{"formula": "surface reaction CH3O* → HCHO* + H* on the Si-terminated IrSi(011) surface (axes b < a < c)", "xc": "rev-vdW-DF2", "stretched C-H bond length in the TS geometry (bond breaking) [Å]": 1.55, "magnitude of the imaginary vibrational wavenumber at the saddle point, slab kept rigid [cm⁻¹]": 931, "net charge on the adsorbate at the saddle point (Bader partitioning) [e]": -0.74, "ZPE correction to Ea,fwd [eV]": -0.15}